{"compound": "ZrCu2Rb2Te4", "space_group": "C222, orthorhombic", "method": "HSE06", "computed band gap Eg [eV]": 1.84}
{"compound": "SnIn2SrO6", "space_group": "R3, rhombohedral", "method": "HSE06", "computed band gap Eg [eV]": 3.02}
{"compound": "NpCa2Rb3O6", "space_group": "C2/m, monoclinic", "method": "HSE06", "computed band gap Eg [eV]": 3.06}
{"compound": "Sn3La5As", "space_group": "P63/mcm, hexagonal", "method": "r²SCAN", "computed band gap Eg [eV]": 0.00}